DFT results

Mo(CO)6 on β-Si3N4(0001) with surface coverages of 6.0 NH2/nm² and 6.0 NH/nm², undissociated, 0.67 molecules/nm²
functional: r²SCAN+rVV10
shortest nonbonded distance from adsorbate O to surface H: 2.50 Å

dissociation of adsorbed Ni(CH3N(CH2)CH2CH2N(CH3)CH3) into adsorbed Ni and adsorbed CH3N(CH2)CH2CH2N(CH3)CH3 on Al/Ni-terminated NiAl(110)
functional: rev-vdW-DF2
remark: the saddle has no imaginary mode on a rigid slab; DFT didn't follow the whole path
Ni-N distance in the transition state (breaking bond): 2.62 Å
net Bader charge on the adsorbate in the transition state: -1.13 e
zero-point correction to the forward barrier: -0.05 eV

gas-phase dissociation MoCp(allyl)(CO)⁻ → MoCp(CO)⁻ + allyl
functional: ωB97M-V//ωB97X-D3(BJ)
remark: not checked against measurements; a ground state's spin is unsure
dissociation energy at 0 K: 3.89 eV

aqueous cleavage of the Zn-O bond of Zn(OH)(H2O)2-OIn(OH)2(H2O) (a cluster model of an oxide of In, Ga, Zn or Sn, such as IGZO or ITO) by oxalic acid, explicit solvation by 3 extra H2O, etchant conc. 1 M, alternate mechanism to the lowest found, via initial addition of the new ligand to the metal
functional: r²SCAN-D4/SMD//B3LYP-D4
remark: this method missed its lab check; the vibrations don't confirm a saddle; the metal has fewer neighbors than in many solids, so may react far more easily than its film; the metal may hold too few waters; ωB97M-V's barriers on metals are below measured ones; forms with a further bridge, which can be much lower, were left out
Gibbs energy barrier at 25 °C (largest rise from the reactants or any minimum reached first): 44.2 kJ/mol

sapphire (Al2O3), iridium at an interstitial site, μ_tot(q = +3) = 0 μB, μ_tot(q = +2) = 1 μB, q = +2 in a metastable atomic configuration
functional: HISS
remark: the same atoms are lower as another defect; such values missed their lab check
emission width at 0 K (electron capture at charge +3): 0.85 eV
emission width at 0 K (hole capture at charge +2): 0.83 eV

InGaZnO4 in a low-density amorphous state at 5.24 g/cm³, O atom (bonded to 2 Ga and 1 Zn; 2.85 Å from the defect) at an O vacancy holding two H (charge 0; as two H on metals; the missing O was bonded to 2 In and 2 Zn; nearest metals In at 1.9 Å, In at 2.2 Å, Zn at 2.3 Å, Zn at 2.3 Å and Ga at 3.4 Å)
functional: LAK on r²SCAN geometries
remark: such values missed their lab check; a learned potential made the glass
quadrupole coupling C_Q of ¹⁷O: 4.12 MHz

uncovered Cu(111) compared with hydroxyl-covered monoclinic ZrO2(-111), bridging OH density 4.5 nm⁻², initial uptake of HfCl4 after the inhibitor trimethoxy(propyl)silane (100 Pa; a full layer wherever it stays), precursor partial pressure 10 Pa
functional: transition-state theory on rev-vdW-DF2//r²SCAN+rVV10 (no better than guessing on published processes)
remark: this method missed its lab check on sticking probabilities; first steps on ideal surfaces, not a film's selectivity; the limits are for a further step that takes 1 s or no time; this approach missed its lab check on selectivity; uptake on ZrO2 may be too low
lower limit of log10 of the uptake rate on Cu(111) over that on ZrO2 (150 °C): 8.8
lower limit of log10 of the uptake rate on Cu(111) over that on ZrO2 (250 °C): 5.1
lower limit of log10 of the uptake rate on Cu(111) over that on ZrO2 (350 °C): 2.5
upper limit of log10 of the uptake rate on Cu(111) over that on ZrO2 (150 °C): 17.6
upper limit of log10 of the uptake rate on Cu(111) over that on ZrO2 (250 °C): 15.2
upper limit of log10 of the uptake rate on Cu(111) over that on ZrO2 (350 °C): 13.5

vapor-phase W(CO)3(PH3) splitting into neutral W(CO)3 and PH3 fragments
functional: r²SCAN-D4//ωB97X-D3(BJ)
remark: not checked against measurements
bond dissociation energy at 0 K: 1.60 eV

activated complex in the gas-phase addition reaction between RuO4 and NH3 that gives RuO2(NH2O)(OH), reaction path with 2S+1 = 1
functional: ωB97X-D3(BJ)
magnitude of the imaginary frequency: 1041 cm-1
Ru-N distance (additional bond between the two reactants): 2.97 Å
Ru-N Mayer bond order (additional bond between the two reactants): 0.18
total Hirshfeld charge on the first reactant's atoms: -0.37 e
magnitude of the net spin population on the first reactant's atoms: 0.25

(101) surface of α-cristobalite SiO2 with 4.9 Q³ silanols/nm², band of the antisymmetric C-H stretch of CH3 bonded to C (2 modes per cell) at the reacting site after the step O-H* + Ru(EtCp)(dmpd) → O-Ru(EtCp)* + Hdmpd (dmpd = 2,4-dimethylpentadienyl), cell covering 1.6 square nanometres
functional: r²SCAN+rVV10
remark: not checked against measurements; the product may have lower forms
infrared intensity (per cell, field normal to the surface): 3.3 km/mol

otherwise H-covered Si(001)-2×1, band of the Ge-H stretch of GeH bonded to Ge and Si (one mode per cell) at the reacting site after the step GeH3* → GeH* + H2(g) (at the two atoms of one dimer (Ge-GeH3 and Ge-H)), 2.4 nm² cell
functional: GGA-PBEsol
remark: the product may have lower forms
harmonic wavenumber: 1690 cm-1

YRh2Si in P6_3/mmc, hexagonal, r2SCAN-relaxed structure
functional: HSE06 + Boltzmann transport with a constant mean free path
remark: the same calculation in r2SCAN missed its lab check; so anisotropic that a polycrystal's value can lie far from the mean
apparent carrier density from the size of the mean Hall coefficient at 295 K: 0.614 ×10²² cm⁻³

SiO2 on Si(110), O atom (bonded to 1 H at 0.99 Å and 2 Si at 1.74 to 1.88 Å; bonded to the added H; 1.0 Å into the amorphous SiO2 from the interface) at interstitial H (charge +1; 1.3 Å into the amorphous SiO2 from the interface) in a stack
functional: HSE
remark: one small model of the interface
intrinsic-atomic-orbital (IAO) charge of O (ground state): -0.74 e

Ge-H oxidation in Ge(GeH3)2(SiH3)-H (SiGe model cluster) by CH3COOOH(aq), one-step oxidation, [etchant] = 1 M, 3 extra explicit H2O
functional: ωB97M-V/C-PCM//B3LYP-D4
remark: this method missed its lab check; the change with temperature is unreliable; B3LYP-D4 and ωB97M-V disagree, so the saddle may be misplaced; probably too high, as this functional overestimates saddles with a long O-O bond; ωB97M-V's barriers for Ge and SiGe are far above those from measured etch rates
log10 of the Eyring rate per bond in s⁻¹ (80 °C, 1 mol/L of etchant): -9.3

reaction Ru(C2H4)(CO)(g) + e⁻ → Ru(C2H4)⁺(g) + CO(g) + 2e⁻
functional: ωB97M-V//ωB97X-D3(BJ)
remark: not checked against measurements; unsure, as CCSD(T) disagrees; a ground state's spin is unsure
thermochemical threshold energy at 0 K: 8.38 eV

a-In–Ga–Zn–O with cation ratio In:Ga:Zn = 1:3:2, Ga atom (bonded to 4 O; 3.03 Å from the defect) at an O vacancy holding one H (charge -1; as H on metal; the missing O was bonded to 2 In and 1 Ga; nearest metals Ga at 1.8 Å, In at 1.8 Å, In at 2.0 Å, Ga at 3.2 Å and Ga at 3.2 Å)
functional: LAK on r²SCAN geometries
remark: such values missed their lab check; a learned potential made the glass; it may ionize in a larger cell; metals trap two of the electrons, and in HSE06 such forms are almost never as stable as charge +1
quadrupole coupling C_Q of ⁷¹Ga: 12.5 MHz